Calculated properties

| crystal | case | theory | remark | result |
|---|---|---|---|---|
| Sr-doped tetragonal HfO2 (P42/nmc, 6.25% cation substitution, 3.12% of O sites vacant for charge compensation) with dopants sequentially filling adjacent cation planes perpendicular to the b axis of the polar phase | no applied stress or strain, modeled with a Hf30Sr2O62 cell | r2SCAN+rVV10 | not checked against measurements; the tetragonal cell is distorted, and is tetragonal only on average | calculated electronic band gap (counting any defect levels) 4.42 eV |
| amorphous Ta2O5 with 4.7×10¹⁴ OH/cm² | bis(ethylcyclopentadienyl)ruthenium adsorbed on a full inhibitor layer of trimethoxy(propyl)silane (bound by Si(nPr)(OMe)3 + H* → SiC5H13O2* + CH4O; 1.6 per nm²), less one molecule per cell,, simulation cell cross-section 1.27 nm² | transition-state theory on HSE06-D3(BJ)//r2SCAN+rVV10 | not checked against measurements; one patch of a glass that a learned potential made; the slab has a lower form; with estimated vibrations | activation energy for molecular desorption from the Arrhenius equation at 250 °C 1.17 eV; log10 of the molecular desorption rate constant in s⁻¹ at 150 °C 4.3; log10 of the molecular desorption rate constant in s⁻¹ at 250 °C 7.0; log10 of the molecular desorption rate constant in s⁻¹ at 350 °C 8.8 |
| chlorine substituting for oxygen in amorphous indium gallium zinc oxide (In:Ga:Zn = 1:1:2) | originally fourfold-coordinated O site, 1.98 Å to Zn, 2.11 Å to In, 2.13 Å to Zn, 2.21 Å to In | HISS | a learned potential made the glass; not checked against measurements; one site in one model | V_O filling energy per ½Cl2 (charge 0 vacant, +1 occupied, εF at the CBM, negative if energy is released) -1.77 eV; V_O filling energy per ½Cl2 (charge +2 vacant, +1 occupied, εF at the CBM, negative if energy is released) -3.11 eV |
| WF6 adsorbed on the hydroxylated monoclinic HfO2 (001) surface (7.6 bridging OH/nm²) | molecular adsorption, coverage 0.95 nm⁻² | r2SCAN+rVV10 | - | shortest F_ads–Hf_surf bond distance 2.18 angstrom; shortest W_ads–O_surf bond distance 1.92 angstrom; shortest O-H···F hydrogen bond length, from surface H to acceptor F 1.68 angstrom; maximum adsorption-induced W–F bond length change 0.242 angstrom |
| Sn substitutional at the Se site of freestanding single-layer 2H-MoSe2 | - | rev-vdW-DF2 | not checked against measurements | formation energy when neutral (from α-Sn and solid Se) 2.56 eV |
| Σ11 (110)/(-7 -7 12)[1-10] asymmetric tilt grain boundary in bcc W | - | r²SCAN | - | maximum interstitial hole radius (hole center to nearest nucleus) 2.20 angstrom |
| cleavage of hydrogen from surface-bound CH3CH, with CH2CH and H both staying adsorbed, on CoSi2(111) terminated by silicon | - | harmonic transition-state theory on RPBE//rev-vdW-DF2 | - | log10 of the forward rate constant in s⁻¹ at 200 °C 1.1; log10 of the forward rate constant in s⁻¹ at 300 °C 3.1; log10 of the forward rate constant in s⁻¹ at 400 °C 4.5; log10 of the site-normalized backward rate constant in s⁻¹ at unit coverages, 300 °C 3.9 |
| adlayer of hfac on Ru(0001) | 1.59 nm² cell, hfac: hexafluoroacetylacetonate | RPBE//rev-vdW-DF2 | not checked against measurements; a forced packing, past saturation | average formation energy per adsorbate at a coverage of 3.8 nm⁻², relative to gas-phase H2O, CH4, HF and H2 13.16 eV; average formation energy per adsorbate at a coverage of 4.4 nm⁻², relative to gas-phase H2O, CH4, HF and H2 13.51 eV |